Computed values

With hybrid DFT (HSE06), we obtain for chalcopyrite LiInTe2 (I-42d) a theoretical band gap Eg of 2.32 eV. Measurements on it find a band gap of 1.46 eV (chalcopyrite). Calculations on Al2Se3 (aluminum selenide) (R-3c, No. 167) with DFT (r2SCAN) yield a ΔHf of -0.92 eV/atom. Experiment gives Al2Se3 (phase not stated) a formation enthalpy of -540 kJ/mol (298 K). With DFT (r2SCAN), we obtain for the (112) facet of Pr3Ge2Si2 (Immm, No. 71) a surface energy σ of 0.86 J/m². Calculations on Zr5TiN6 (C2/m) with DFT (r2SCAN) yield a magnetic moment of 0.00 μ_B/atom.